Simulation summary

When pyrochlore bismuth tin oxide is calculated with PBE, the E_form is -1.48 eV per atom.
When the (010) surface of Ga3P2As [#44] (5.9 Å thin film) is calculated with revPBE (remark: doubtful: it includes the strain energy of another functional's geometry), the surface formation energy is 0.69 J m⁻².
We ran PBEsol on Fe2Ni3 [#12] and found that its closest atom–atom distance is 2.445 Å.
When the (11-20) surface of GaAl3N3P [#156] (4.9 Å thin film) is calculated with PBE, the theoretical E_gap is 1.38 eV.